Simulation summary

| crystal | case | functional | DOS within ~0.4 eV of E$_{F}$ [states/eV per atom] |
|---|---|---|---|
| 1T-PtSSe | neutral S$_\text{Se}$, 27 atoms per supercell | GFN1-xTB (tight binding) | 0.261 |